formula & symmetry & method & remark & mixing enthalpy with respect to Pmmm Pt$_{4}$AgCu$_{5}$ and Pmmm Pt$_{4}$AgTi$_{5}$ [meV atom⁻¹] \\
\hline
orthorhombic Pt$_{4}$AgTi$_{4}$Cu & No. 25 & EAM (force field) & doubtful: the cell and its end members may not have kept one structure & -18.55 \\
Pt4AgTi3Cu2 & Pmmm & optB88-vdW & doubtful: it includes the strain energy of another functional's geometry & -97.13 \\